RbGaF4 in I-4m2, on the lattice of CsGaF4 by DFT (PBE) → elastic constant C11 -12.26 GPa, elastic constant C12 36.33 GPa, elastic constant C13 0.24 GPa, elastic constant C33 8.89 GPa, elastic constant C44 -2.98 GPa
Mg2PBr in R3m, No. 160, -3% biaxial strain in the (11-20) plane, other dimensions held by DFT (PBE) → mean nearest-neighbour distance 2.479 angstrom, minimum first-shell distance around Mg 2.375 angstrom, largest Mg–ligand distance in the first coordination shell 2.452 angstrom